{"compound": "Hf3ZrO8", "space_group": "Pm", "system": "N substituting for O (site 2 of 8), 1 in 16", "method": "r2SCAN+rVV10", "net spin moment of the cell [μB]": 1, "largest spin moment on one atom [μB]": 0.716}
{"compound": "dolomite-type MnB₂SnO₆", "system": "neutral Sn antisite on the Mn site (Sn(Mn)), calculated in a cell of 40 atoms", "method": "DFT (LDA)", "net spin moment of the cell [μB]": 15, "largest spin moment on one atom [μB]": 4.807}
{"compound": "HfSnO₄", "space_group": "I4̄m2", "system": "Sc replacing Hf (Sc(Hf)), substituted fraction x = 1/5", "method": "WC", "net spin moment of the cell [μB]": 1, "largest spin moment on one atom [μB]": 0.121}
{"compound": "Rb₂CuCl₂Br₂", "space_group": "P2₁/c", "system": "Ga replacing Cu (Ga(Cu)), substituted fraction x = 1/4", "method": "DFT (r2SCAN)", "remark": "doubtful", "net spin moment of the cell [μB]": 2, "largest spin moment on one atom [μB]": 0.413}
{"compound": "alpha-Na₂UO₄", "system": "Sr replacing Na (Sr(Na)), substituted fraction x = 1/8", "method": "DD-RSH-CAM", "net spin moment of the cell [μB]": 1}
{"compound": "Ni2SiO4", "space_group": "Fd-3m", "system": "Cu substituting for Si, 1 in 4", "method": "DFT (r2SCAN)", "remark": "doubtful", "net spin moment of the cell [μB]": 13, "largest spin moment on one atom [μB]": 1.582}
{"compound": "PH₄I", "space_group": "P4/nmm", "system": "Sn replacing P (Sn(P)), substituted fraction x = 1/8", "method": "rVV10", "net spin moment of the cell [μB]": 1, "largest spin moment on one atom [μB]": 0.077}
{"compound": "GeS2", "space_group": "P42/nmc", "system": "Rh substituting for Ge, 1 in 8", "method": "DFT (LDA)", "remark": "doubtful", "net spin moment of the cell [μB]": 0.065, "largest spin moment on one atom [μB]": 0.014}
{"compound": "antifluorite Mg₂Si", "system": "Se replacing Si (Se(Si)), substituted fraction x = 1/16", "method": "vdW-DF", "remark": "doubtful", "net spin moment of the cell [μB]": 0.136, "largest spin moment on one atom [μB]": 0.007}
{"compound": "K2CuP", "space_group": "Cmcm", "system": "Ni substituting for Cu, 1 in 8", "method": "DD-RSH-CAM", "net spin moment of the cell [μB]": 1, "largest spin moment on one atom [μB]": 1.028}
{"compound": "NaScIn₂Cl₆", "space_group": "R3", "system": "neutral native In interstitial (Inᵢ), calculated in a cell of 30 atoms", "method": "TASK", "net spin moment of the cell [μB]": 1, "largest spin moment on one atom [μB]": 0.140}
{"compound": "orthorhombic AgCNS", "system": "Co replacing Ag (Co(Ag)), substituted fraction x = 1/8", "method": "DFT-PBEsol", "net spin moment of the cell [μB]": 2, "largest spin moment on one atom [μB]": 1.601}